DFT results

compound  space group  functional  energy of formation [eV/atom]
Na2PdTeS  Cm  rev-vdW-DF2  -0.7
In3SnO6  R3  r2SCAN+rVV10  -1.8
LiSr2AlBi2H2  P-4m2  HSE06 hybrid DFT  -0.6
WOsAl  I4mm  r2SCAN meta-GGA  -0.2